crystal	symmetry	case	functional	remark	shortest Al-Al distance [Å]	atomic magnetic moment (the lower of its 2 distinct values) [μB]	atomic magnetic moment (the higher of its 2 distinct values) [μB]	shortest Al-V distance [Å]
VAl₃(101)	I4/mmm	D022 structure, 17.0 Å slab, relaxed in the 1×1 cell, cut between atomic planes 0.85 Å apart, with Al outermost on both sides, on one of the slab's two faces, for the outermost Al atom	DFT (r2SCAN)	r2SCAN probably overstates the clean faces' magnetism	2.691	0.04	0.07	2.618